1. monoclinic Mg8Cu2In in C2/m: r2SCAN average Mg Bader charge 1.28 e, average Cu Bader charge -3.74 e, average In Bader charge -2.76 e
2. monoclinic K3La2PuS6 in C2/m: r2SCAN+rVV10 shifted to the HSE06 gap direct absorption edge (α = 1 μm⁻¹) 2.94 eV, calculated absorption threshold measured from the band-gap energy 0.31 eV, direct absorption edge (α = 10 μm⁻¹) 4.47 eV, α_dir(589 nm) 0.00 per μm, theoretical maximum power conversion efficiency of a 0.5 μm thick solar cell from direct absorption 2.9 %
3. rhombohedral BaCa2Zn2Si2 in R-3m: r2SCAN ΔEf -0.39 eV/atom
4. Ba2Pd4Ga3Si in P-4m2: r2SCAN Pd–Ga nearest-neighbor distance 2.54 Å, Pd–Si nearest-neighbor distance 2.54 Å, Ba–Ga nearest-neighbor distance 3.43 Å